{"formula": "orthorhombic Ag2SO4(011)/rhombohedral NaYS2(10-14) heterointerface", "xc": "r2SCAN+rVV10 with HSE06 band edges", "valence offset (film less substrate) [eV]": -0.430, "conduction offset (film less substrate) [eV]": -0.449}
{"formula": "P4/mmm CoPt(001) on Pnma Ba3GeO(010)", "xc": "r2SCAN+rVV10", "shortest distance across [Å]": 3.14, "interface dipole [eV]": 3.28}
{"formula": "HfO2–Mg3Ru interface", "xc": "r2SCAN", "remark": "a learned potential made the glass", "work function of the parted electrode [eV]": 3.35}
{"formula": "TiSi2(010) (Fddd)/hexagonal AuSn(0001) interface, coincidence cell 3", "xc": "r2SCAN+rVV10", "shortest distance across [Å]": 2.47}
{"formula": "LaOBr/ZrS3 van der Waals heterostructure", "xc": "HSE06 with r2SCAN's spin-orbit shift", "theoretical lower sheet's gap [eV]": 2.01, "theoretical upper sheet's gap [eV]": 5.54}
{"formula": "tetragonal ZrSiSe(001)/hexagonal WC(10-10) interface", "xc": "r2SCAN+rVV10", "work of separation [J/m²]": 0.488, "shortest distance across [Å]": 2.75, "contact potential [eV]": -0.555}
{"formula": "α-SrBr2(001)/cubic Si(100) interface", "xc": "r2SCAN+rVV10", "work of separation [J/m²]": 0.692, "shortest distance across [Å]": 2.48, "interface dipole [eV]": -0.876}
{"formula": "cubic TiC(100) on cubic ZrO2(111)", "xc": "r2SCAN+rVV10 with HSE06 band edges", "remark": "this method failed a lab check: a barrier's change between two metals on one substrate", "electron barrier [eV]": 1.75, "hole barrier [eV]": 3.24}
{"formula": "P-3m1 HfS2(0001) on R-3c TeO3(0001)", "xc": "r2SCAN+rVV10", "work of separation [J/m²]": 1.14, "shortest distance across [Å]": 1.51, "interface dipole [eV]": -0.326}
{"formula": "P4/mmm CoPt(101) on Pn-3m SiC2N4(111)", "xc": "r2SCAN+rVV10", "shortest distance across [Å]": 1.99}
{"formula": "tetragonal AgAlS2(101)/cubic GaAs(100) interface, coincidence cell 2", "xc": "r2SCAN+rVV10", "work of separation [J/m²]": 0.891, "shortest distance across [Å]": 2.24, "interface dipole [eV]": 0.625}
{"formula": "cubic Si(100)/monoclinic Li3TaO4(001) interface", "xc": "r2SCAN+rVV10", "work of separation [J/m²]": 0.972, "shortest distance across [Å]": 1.68, "interface dipole [eV]": 1.38}
{"formula": "P4/nmm SrHBr(001) on P3121 Se(10-10)", "xc": "r2SCAN+rVV10", "work of separation [J/m²]": 0.220, "shortest distance across [Å]": 3.47, "interface dipole [eV]": 0.206}
{"formula": "hexagonal Zr(10-11)/calcium ferrite-type SrIn2O4(100) interface", "xc": "r2SCAN+rVV10", "shortest distance across [Å]": 2.04, "interface dipole [eV]": 0.331}
{"formula": "orthorhombic Sc2Se3(001)/distorted antiperovskite Ca3AsN(100) interface", "xc": "r2SCAN+rVV10", "work of separation [J/m²]": 0.938, "shortest distance across [Å]": 1.97, "interface dipole [eV]": 2.32}
{"formula": "hexagonal WN(10-12)/cubic ZnSe(100) interface", "xc": "r2SCAN+rVV10", "shortest distance across [Å]": 2.48, "interface dipole [eV]": -1.83}
{"formula": "cubic MgAg(111)/tetragonal LaOF(101) interface", "xc": "r2SCAN+rVV10", "remark": "this method failed a lab check: work of separation", "work of separation [J/m²]": 0.903}
{"formula": "face-centered cubic Pt(100) on cubic PbS(100)", "xc": "r2SCAN+rVV10 with HSE06 band edges", "remark": "this method failed a lab check: a barrier's change between two metals on one substrate", "hole barrier [eV]": 0.433}
{"formula": "Pm-3m HoRh(110) on Fm-3m RbCl(100), fit 2", "xc": "r2SCAN+rVV10", "shortest distance across [Å]": 2.84, "interface dipole [eV]": 1.99}
{"formula": "ReSi contact to SiGe(110)", "xc": "r2SCAN", "interface energy [J/m²]": 1.30}
{"formula": "rhombohedral GeTe(11-20)/spinel MgSc2S4(110) interface", "xc": "r2SCAN+rVV10", "work of separation [J/m²]": 0.575, "shortest distance across [Å]": 2.45, "interface dipole [eV]": 0.254}
{"formula": "orthorhombic YGe(111)/trirutile-type MgTa2O6(101) interface", "xc": "r2SCAN+rVV10", "shortest distance across [Å]": 2.13, "interface dipole [eV]": -0.0565}
{"formula": "orthorhombic GeS(100)/cubic ZnTe(110) heterointerface", "xc": "r2SCAN+rVV10 with HSE06 band edges", "valence offset (film less substrate) [eV]": 0.334, "conduction offset (film less substrate) [eV]": -0.0110}
{"formula": "Sn(100)/PbWO4(101) interface", "xc": "r2SCAN+rVV10 with HSE06 band edges", "electron barrier [eV]": 1.86}